Q: What does HSE06 hybrid DFT give for an As(S) center (next to 6 Pb) in Pb6SnS7 in R-3 (substituted fraction x = 1/28) (remark: doubtful: the k-mesh, or the interpolation on it, may be too coarse)?
A: The calculated widest band gap in the vicinity of the Fermi level is 0.522 eV.

Task: estimate the r2SCAN meta-GGA result for a (100)-oriented surface of Cs2TlSb in Imm2 (thickness t = 13.8 Å).
Answer: E_vac − E_VBM 2.11 eV

Q: What does DFT (PBEsol) give for an Ag(Bi) center in Ti6ZnBi in P-6m2 (substituted fraction x = 1/6) (remark: doubtful: the average over energy may be far from the value at the Fermi level itself, and can even change the other way)?
A: The density of states within about 0.4 eV of the Fermi energy is 1.201 states/eV per atom.

Q: What does HSE06 hybrid DFT give for Cs2InCrI6 in Fm-3m (remark: not the ground state)?
A: The calculated bandgap energy is 1.09 eV.

Task: estimate the vdW-DF2 result for Zr8Pt2In3Ga3 in I4/mmm (remark: doubtful: it includes the strain energy of another functional's geometry).
Answer: energy of mixing ΔE_mix (reference states: Zr4PtIn3 and Zr4PtGa3, both in space group P4/mmm) 23.24 meV per atom

Q: What does DFT (PBEsol) give for a (100)-oriented surface of LaPdNiGe2 in P4/nmm (thickness t = 6.3 Å)?
A: The γ_surf is 1.40 J/m^2.

Q: What does r2SCAN meta-GGA give for a V(Sn)⁰ center (site 3 of 3) in Sn4S3SeTe4 in Cm (periodic cell with 48 atoms)?
A: The density of states within about 0.4 eV of the Fermi energy is 0.277 states/eV per atom.

Q: What does HSE12 give for MgCdS2 in Pna21?
A: The calculated bandgap energy is 3.66 eV.

Task: estimate the SCAN+rVV10 result for Ba2Pd6SiAs in R-3m.
Answer: density of states within about 0.4 eV of the Fermi energy 0.338 states/eV per atom

Task: estimate the PBEsol+DMFT result for ZrRu3C in R-3m.
Answer: maximum dynamically screened moment of a d shell in the paramagnetic state 0.079 μB, largest instantaneous d-shell moment m_inst 1.527 μB and m*/m_band 1.176

Measurements on TiO2 (I41/amd) find a = 3.784, c = 9.514 Å (anatase).
Task: estimate the r2SCAN meta-GGA result for anatase titanium(IV) oxide in I41/amd.
Answer: a 3.778 Å and unit-cell edge length c 9.584 Å

Q: What does DFT-LDA give for a (001)-oriented surface of ZrIn2 in I41/amd (thickness t = 13.6 Å)?
A: The work function φ is 4.12 eV.

Q: What does HSE06 hybrid DFT give for a V(As)⁰ center in La4GeAsS2 in P2/m (periodic cell with 32 atoms)?
A: The density of states within about 0.4 eV of the Fermi energy is 0.295 states/eV per atom.

Task: estimate the HSE06 hybrid DFT result for a (111)-oriented surface of Fr2PdBr6 in Fm-3m (thickness t = 12.4 Å).
Answer: calculated minimum direct band gap 2.067 eV

Q: What does optB88-vdW give for an isolated sheet of InSe3 in P1 (1-layer) (remark: doubtful)?
A: The E_vac − E_VBM is 5.07 eV.

Q: What does rVV10 give for Bi substituting for Ta (site 3 of 4) in Ta4MoSe10 in Cm (1 in 12)?
A: The ΔE_sub is 3.39 eV.